First-principles data

Compound & Symmetry & Theory & Result \\
\hline
Tc6PdPt & P-6m2 & r²SCAN & D(E_F) 0.37 per eV per atom \\
Sc4Co2Ga5 & P2/m & r²SCAN & formation energy -0.49 eV atom⁻¹ \\